First-principles data

indium aluminum gallium arsenide (In2Al2GaAs5) (C2) / MACE-MPA-0 (machine-learned potential) / E_f: -0.35 eV atom⁻¹
Fe3Ni5 (P2/m) / PET-OMat-S (machine-learned potential) / average volume per atom: 10.5 Å³/atom